First-principles data

Holes in NASICON-type PbTi4(PO4)6 was studied in HSE06+SOC, where its Seebeck coefficient at 300 K and a carrier concentration of 1e+18 cm⁻³ equals 598 uV/K, its Seebeck coefficient at 300 K and a carrier concentration of 1e+19 cm⁻³ equals 401 uV/K and its Seebeck coefficient at 300 K and a carrier concentration of 1e+20 cm⁻³ equals 212 uV/K.
R3m InGaZnO4(11-20) on Fm-3m PbS(111) was studied in r²SCAN+rVV10 with HSE06 band edges (remark: this method missed its lab check), where its CBO (InGaZnO4 − PbS) equals 0.27 eV.
NiPS4 [P-1] was studied in r²SCAN+rVV10 shifted to the HSE06 gap, where its direct contribution to the absorption coefficient at 589 nm equals 30 per μm.
Within r²SCAN+SOC, MnGe [No. 191] is found to have a m_orb(Mn) for M ∥ c of 0.025 μB and an orbital contribution to the Mn magnetic moment with spins oriented along the a axis of 0.018 μB.
Y2Ge2O7(100) (P43212) on top of TlInTe2(110) (I4/mcm) was studied in r²SCAN+rVV10, where its work of separation (WoS) equals 0.53 J/m2 and its dipole-induced potential shift at the interface equals -0.32 eV.
Within r²SCAN+SOC, negative charge carriers (e⁻) in BaP8 [No. 2] (remark: The undoped crystal's own electrons and holes change the coefficient by 10 μV/K or more up to 10¹⁸ per cm³ at 900 K, and the second set's often at heavier doping and lower temperature too. Those values hang on the gap, and on giving electrons and holes the same relaxation time. r2SCAN usually makes a gap too narrow. HSE06 gives these bands a gap of 1.44 eV) is found to have a Seebeck coefficient at 300 K and a carrier concentration of 1e+21 cm⁻³ of -39 uV/K.
Within r²SCAN+rVV10, Cu2GeS3(010) (Cc) on top of Ba3P4(100) (Fdd2) is found to have a work of separation (WoS) of 0.79 J/m2 and a dipole-induced potential shift at the interface of 2.27 eV.
Within r²SCAN+SOC, Bi2Se2S [No. 166] (remark: The undoped crystal's own electrons and holes change the coefficient by 10 μV/K or more up to 10¹⁸ per cm³ at 300 K, up to 10¹⁹ at 600 K and up to 10²⁰ at 900 K, and the second set's often at heavier doping and lower temperature too. Those values, of which some even have their sign reversed, hang on the gap, and on giving electrons and holes the same relaxation time. r2SCAN usually makes a gap too narrow. HSE06 gives these bands a gap of 0.13 eV) is found to have a thermopower S (undoped, T = 600 K) of -40 uV/K and a thermopower S (undoped, T = 900 K) of -22 uV/K.
LiBa2Pt [No. 160] was studied in r²SCAN+rVV10, where its E_hull equals 31 meV atom⁻¹, its E_coh per atom equals 3.52 eV atom⁻¹, its DOS at EF equals 0.35 per eV per atom, its γ_bare equals 3.32 mJ/(mol K²) and its calculated density equals 5.46 g/cm3.
PaSe4Br6 [No. 2] was studied in r²SCAN+rVV10, where its V/N equals 33.5 Å3/atom.
Within r²SCAN+SOC, ordered Mg0.2Zn0.8Se [No. 156] is found to have an undoped a-axis Seebeck coefficient at 900 K of -778 uV/K and a Sc (undoped, 900 K) of -1088 uV/K.
A Cl_O center in delafossite AgScO2 [No. 166] (in equilibrium with the phases into which the crystal would decompose) was studied in r²SCAN with HSE06 band edges (remark: further charges may be stable), where its defect formation energy ΔHD,q (q = +1, EF = EV) equals 1.11 eV.